Simulation summary

excess Zn atom in non-crystalline Al₃O₃N, charge state q = +2, lowest-energy site per supercell, averaged over supercells by DFT-r2SCAN (remark: this method missed its lab check; a learned potential made the glass) -> distance from Zn to its nearest neighbor 1.94 angstrom
W (tungsten) (space group Im3̄m), W-site Zn impurity at the edge dislocation (b = 1/2⟨111⟩), Burgers vector b = 1/2⟨111⟩, ξ = ⟨112⟩, glide on (110), linear defect density of 1 per 7.7 Å by DFT-PBEsol -> dNN(Zn) at the dislocation core 2.47 angstrom, Löwdin charge on Zn at the dislocation core 1.11 e, distance r from the core center, most stable site 0.9 angstrom, Voronoi excess volume of its most favourable core site before segregation -2.8 %